Formula  Case  Functional  Vertical displacement of GeCl at 16.19 fs [Å]  Vertical displacement of GeCl at 31.59 fs [Å]  Vertical displacement of GeCl at 51.39 fs [Å]  Vertical displacement of GeCl at 75.59 fs [Å]  Vertical displacement of GeCl at 101.99 fs [Å]  Vertical displacement of GeCl at 134.99 fs [Å]
Si<sub>0.5</sub>Ge<sub>0.5</sub>(100)-(2×1):H, one H per dimer atom, with an Cl areal density of 4.9 nm⁻² replacing H  recoil ejection of GeCl from the surface, E<sub>kick</sub> = 7.038 eV away from the surface along its normal, on GeCl as a whole, single run, 2 Ge-Ge and 1 Ge-Si anchoring bonds, Ge 2.06 Å below the topmost atom, 1.22 nm² cell, 0 K  r2SCAN molecular dynamics  0.56  1.03  1.53  2.03  2.51  3.01